DFT results

crystal	space group	case	functional	remark	result
orthorhombic hafnium aluminum silicide Hf$_2$AlSi$_2$	Immm, #71	+1.6% equibiaxial strain in (010), other strain components zero	HSE03	-	theoretical band gap 0.00 eV
TiRh7	Fm-3m	-	PBEsol	-	ρ(300 K) 7.9 micro-ohm cm
tetragonal SrCuO$_2$	-	+1.6% equibiaxial strain in (001)	LAK	-	average DOS within approximately ±0.2 eV of the Fermi level 0.183 states/eV per atom; average band velocity magnitude at E$_F$ 6.667 10⁵ m/s
orthorhombic intermetallic CaAuLi	Imm2, #44	pressure: 6 GPa	LDA	-	average volume per atom 18.5 Å³ per atom
orthorhombic yttrium molybdenum oxide YMoO$_3$	Pnma, #62	uniaxially strained by +2.4% along [001]	MS-PBEl	not the ground state	theoretical band gap 0.34 eV
trigonal MoSeTe	P-3m1, #164	-	r2SCAN+rVV10	-	average DOS within approximately ±0.2 eV of the Fermi level 0.394 states/eV per atom
rhombohedral Al$_7$N$_2$P$_4$As	R3m, #160	using the Ga$_7$N$_2$P$_4$As cell parameters	HISS	-	theoretical band gap 0.95 eV
Sc3In2Al2N7	R-3m	-2% biaxial strain in the (0001) plane	PBE0	-	theoretical band gap 2.27 eV
orthorhombic intermetallic Ca$_2$ZnNi$_2$	Immm, #71	using the Ca$_2$MgNi$_2$ cell parameters	PBEsol	-	average DOS within approximately ±0.2 eV of the Fermi level 0.507 states/eV per atom
hexagonal magnesium hafnium indium nitride MgHf$_4$InN$_2$	P-6m2, #187	using the MgTi$_4$InN$_2$ cell parameters	PBEsol	-	ρ(300 K) 35.2 micro-ohm cm
hexagonal yttrium nickel telluride Y$_2$Ni$_2$Te	P-6m2, #187	+2% equibiaxial strain in (0001), other strain components zero	r²SCAN	-	average DOS within approximately ±0.2 eV of the Fermi level 1.069 states/eV per atom; strain energy 9.427 meV atom⁻¹; mean in-plane stress σ$_∥$ (positive = tensile) 3.339 GPa
cubic intermetallic Mg$_7$Ga	Fm-3m, #225	-	LDA	-	lowest zone-center optical phonon frequency (negative if imaginary) 94.12 cm-1